Calculated properties

Si(111), with one OH on each top Si atom, recoil ejection of Si(OH) from the surface, kick along the outward normal to the group Si(OH) as a whole, which has 3 Si-Si bonds to the surface and whose Si lies 2.15 Å below the highest atom, 1.15 nm² cell at 0 K, one trajectory after a recoil of 7.871 eV; r2SCAN molecular dynamics; largest displacement in the slab (as the Si(OH) comes clear): 1.02 Å